RPA@PBEsol//r2SCAN+rVV10 gives HF/hydroxylated α-Al2O3(0001), bridging OH density 15.3 nm⁻² (molecular adsorption, coverage 0.73 nm⁻²) (remark: not checked against measurements) an adsorbate binding energy E_b (more negative = stronger binding) of -0.72 eV.

RPBE-D3//r2SCAN+rVV10 gives SiF4 adsorbate on the (101) surface of α-cristobalite SiO2 bearing 2.4 Me3SiO– and 2.4 OH groups per nm² (molecular adsorption, coverage 0.61 nm⁻²) (remark: not checked against measurements; one of several forms of this termination; at best metastable, as a reacted form is lower in r2SCAN+rVV10) an adsorbate binding energy E_b (more negative = stronger binding) of -0.23 eV.

RPBE-D3//r2SCAN+rVV10 gives CoCp(CO)2 adsorbed on Si(100)-(2×1), with one Cl on each dimer atom (molecular adsorption, coverage 0.85 nm⁻²) (remark: not checked against measurements) an adsorbate binding energy E_b (more negative = stronger binding) of -0.39 eV.

RPBE-D3//r2SCAN+rVV10 gives atomic H adsorbed on fluorinated monoclinic HfO2(-111), with 18.3 F per nm² (coverage of 0.76 × 10¹⁴ cm⁻²) (remark: not checked against measurements; the surface is metastable, as it has a lower form; a bond of the surface opens) an adsorbate binding energy E_b (more negative = stronger binding) of -0.70 eV and a binding energy relative to ½ H2 (negative = more stable than ½ H2) of 1.59 eV.

RPBE//rev-vdW-DF2 predicts that Ti(N(CH3)2)4 adsorbed on Si-terminated C54-TiSi2(111) precovered with 8.8 Cl per nm² (surface cell area 1.82 nm²) (remark: the same calculation in rev-vdW-DF2 missed its lab check on clean surfaces; the surface itself rearranges; an adsorbed state may be short-lived; only a state on top of the layer, and a chemisorbed one may have been missed; may include a further rebuilding of the surface) has an adsorption energy ΔE_ads (exothermic negative) of 0.26 eV.

vdW-DF2 predicts that AlMe3 adsorbed on the bare ruthenium (0001) surface (molecular adsorption, coverage 0.99 nm⁻²) (remark: the same calculation in r2SCAN+rVV10 missed its lab check; counts from the monomer, though the vapour can be largely dimers; at best metastable, as a reacted form is lower in r2SCAN+rVV10) has an adsorbate binding energy E_b (more negative = stronger binding) of -0.90 eV.

optB88-vdW//rev-vdW-DF2 gives Al(CH3)Cl2/Mo(111) (remark: the same calculation in rev-vdW-DF2 missed its lab check) an adsorption energy ΔE_ads (exothermic negative) of -3.43 eV and a formation energy referenced to solid Al and gas-phase CH4, HCl and H2 of -5.21 eV.

RPBE//rev-vdW-DF2 predicts that CH3CH2OH/Cu(111) (remark: the same calculation in rev-vdW-DF2 missed its lab check) has an adsorption energy ΔE_ads (exothermic negative) of 0.17 eV and a formation energy (gas-phase references: CH4, H2O, H2) of 2.10 eV.